First-principles data

In2O3 with an amorphous structure, O atom (bonded to 3 In; 3.13 Å from the defect) at interstitial H (charge -1; as a hydroxyl; nearest metals In at 2.9 Å, In at 2.9 Å, In at 2.9 Å, In at 3.0 Å and In at 3.0 Å) / r2SCAN (remark: not checked against measurements; a learned potential made the glass; it may ionize in a larger cell; metals trap two of the electrons, and in HSE06 such forms are almost never as stable as charge +1; includes a lasting rearrangement of the glass; without the cell's charged background, about 0.2 eV higher per unit of positive charge; with the core hole its sign may differ) / initial-state contribution to the O 1s binding energy shift from the average over O atoms in the defect-free film -0.49 eV / O 1s BE shift (initial state only, same atom, defective minus pristine) -0.23 eV
beta-Si3N4 [P63/m], Au on Si's site, charge -1 / r2SCAN (remark: the ground state's spin is unsure) / mean QTAIM charge q(N) of 2 atoms 2.0 Å from the centre of the defect -1.90 e / net atomic charge from Bader analysis for one N atom 2.1 Å from the center of the defect -1.94 e / net atomic charge from Bader analysis for one N atom 2.2 Å from the center of the defect -2.07 e / net atomic charge from Bader analysis for one Si atom 2.7 Å from the center of the defect 3.08 e / net atomic charge from Bader analysis for one N atom 2.8 Å from the center of the defect -2.25 e / net atomic charge from Bader analysis for one Si atom 2.8 Å from the center of the defect 3.08 e
SiF3CH3* on Si-terminated TaSi2(10-12) / detailed balance with unit sticking on optB88-vdW//rev-vdW-DF2 (remark: the same calculation in rev-vdW-DF2 missed its lab check on binding energies) / log10 k_des(200 °C) in s⁻¹ 11.6 / log10 k_des(300 °C) in s⁻¹ 12.2 / log10 k_des(400 °C) in s⁻¹ 12.5
Bi substituting for Al at the Σ7 (321)[-111] symmetric tilt grain boundary in fcc Al, one Bi atom per 0.30 nm² of boundary, pulled along its normal at 0 K with the lateral lattice held, 52-site bicrystal 4.9 Å across at its narrowest with boundaries 14 Å apart / PBEsol (remark: not checked against measurements) / last normal stress before it first gives way 6.0 GPa